DFT results

r²SCAN gives a dilute Al solute in D024 TiPd3 (P63/mmc) (remark: it replaces Ti) a solution energy E_sol at solute saturation of -0.18 eV and a volume change of -1.4 Å³ per solute atom.
HSE predicts that a randomly substituted solid solution of Ba2V0.25Fe0.75O4 (No. 14) has a calculated energy gap of 1.82 eV.
r2SCAN+rVV10 with HSE06 band edges gives hydrogen in an interstitial position in ordered SrSe0.75S0.25 (No. 123) (in the growth that favours it most) a formation energy with the Fermi level at midgap of 1.73 eV.
r2SCAN with HSE06 band edges gives a vacancy on the copper sublattice in SrCuSbOSe2 (No. 11) (in the growth that favours it most) a ΔEf(q = 0) with the Fermi energy at the VBM of 0.69 eV and a ΔEf(q = -1) with the Fermi energy at the VBM of 0.75 eV.
r2SCAN with HSE06 band edges gives a vacancy on the cadmium sublattice in Ba2Cu2Cd2S5 (No. 12) a (1-/2-) charge transition level above the VBM of 0.58 eV and a (1-/2-) charge transition level below the CBM of 1.61 eV.
r²SCAN gives the (10-14) surface of ScHfN2 (No. 166) (ScHfN2 termination above ScHfN2) a surface energy σ of 1.55 J m-2.
r2SCAN+rVV10 gives BeSe (No. 164) an exfoliation energy of 15.7 meV/Å^2, an exfoliation energy of 45 meV/atom, a single-layer ionization energy (IE) of 6.05 eV and an electron affinity EEA of the free-standing monolayer of 2.48 eV.
r²SCAN predicts that the (010) surface of Cu2ZnSiTeS3 (No. 8) (S termination above Cu, from the bulk band edges) has an E_vac − E_CBM of 4.19 eV.
r²SCAN predicts that the (010) surface of Zr5Pd9P7 (No. 38) (Pd termination above P) has a work function φ of 4.98 eV.
r²SCAN predicts that Al in dilute solid solution in eta′-Cu6Sn5 (remark: it replaces Sn) has a solution energy E_sol at solute saturation of 0.53 eV and a volume change of -8.3 Å³ per solute atom.
HSE gives a titanium-on-silicon substitution complexed with antisite silicon on the nitrogen sublattice in beta-Si3N4 (remark: shallow levels aren't counted) a maximum stable charge of 3 e.
PBE0 gives a vacancy on the nitrogen sublattice complexed with a vacancy on the boron sublattice in h-BN (No. 194) a (0/1-) charge transition level above the VBM of 2.43 eV.